{"compound": "(11-20) trigonal CuGaSSe surface", "space_group": "No. 156", "system": "5.8 Å film", "method": "PET-MAD-S 1.6 (machine-learned potential)", "surface energy [J/m²]": 0.28}
{"compound": "(0 1 0) orthorhombic MgZnO₂ surface", "space_group": "No. 59", "system": "8.5 Å film", "method": "MACE-MPA-0 (machine-learned potential)", "surface energy [J/m²]": 0.71}